At the HSEsol level, a neutral Ta vacancy (next to 8 W) in Ta4W3Ru (Pmmm) (32-atom cell) shows a D(E) averaged from about 0.4 eV below to about 0.4 eV above E_F of 0.498 states/eV per atom. At the HSE06 level, WMoRh2 (I4/mmm) shows a D(E) averaged from about 0.4 eV below to about 0.4 eV above E_F of 0.416 states/eV per atom. According to r2SCAN+D3(BJ), V3S4 (P63/m) has a D(E) averaged from about 0.4 eV below to about 0.4 eV above E_F of 0.484 states/eV per atom. At the HSE06 level, Mn₄C (Pm3̄m, no. 221) shows a D(E) averaged from about 0.4 eV below to about 0.4 eV above E_F of 0.520 states/eV per atom, a spin polarization around the Fermi energy of -55.09 % and a largest atomic spin magnetic moment of 4.250 μ_B. According to r2SCAN+rVV10, a substitutional Co impurity at the W site in Al₅W (P6₃22, no. 182) (Co doping level: 12.5%) has a D(E) averaged from about 0.4 eV below to about 0.4 eV above E_F of 0.222 states/eV per atom. According to r2SCAN, AuMn₃N (Pm3̄m, no. 221) (remark: not the ground state) has a D(E) averaged from about 0.4 eV below to about 0.4 eV above E_F of 0.257 states/eV per atom, a spin polarization around the Fermi energy of -19.46 % and a largest atomic spin magnetic moment of 3.467 μ_B. According to rev-vdW-DF2, a neutral Ga vacancy in BaPt2Ga2 (I4/mmm) (25-atom cell) has a D(E) averaged from about 0.4 eV below to about 0.4 eV above E_F of 0.505 states/eV per atom. At the SOGGA level, WMn2 (P63/mmc) shows a D(E) averaged from about 0.4 eV below to about 0.4 eV above E_F of 1.254 states/eV per atom.